Simulation summary

hybrid DFT (HSE06) gives CrZrO4 (space group P2/c) a calculated minimum direct band gap of 2.31 eV.
r²SCAN+rVV10 gives FrBi2S4 (space group P-1) a calculated minimum direct band gap of 1.52 eV, a calculated E_g (with SOC) of 1.04 eV and a calculated minimum direct band gap with spin-orbit coupling of 1.28 eV.
hybrid DFT (HSE06) gives Ba3Po2Se (space group P-3m1) a calculated minimum direct band gap of 2.50 eV, a calculated E_g (with SOC) of 1.33 eV and a calculated minimum direct band gap with spin-orbit coupling of 1.92 eV.
hybrid DFT (HSE06) gives C18H14Cl2OTi (space group P-1) a calculated minimum direct band gap of 3.25 eV and a calculated E_g (with SOC) of 3.23 eV.
DFT (r2SCAN) gives Cs3NaRe6(CN)6Se8 (space group Pmn21) a calculated minimum direct band gap of 2.24 eV and a calculated E_g (with SOC) of 2.09 eV.
r²SCAN+U gives Zn2V3O8 (space group R-3m) a calculated minimum direct band gap of 1.25 eV.
hybrid DFT (HSE06) gives SrCaZnP2 (space group Cmc21) a calculated minimum direct band gap of 1.83 eV and a calculated E_g (with SOC) of 1.55 eV.
hybrid DFT (HSE06) gives C19H15NO5 (space group P-1) a calculated minimum direct band gap of 4.04 eV and a calculated E_g (with SOC) of 4.04 eV.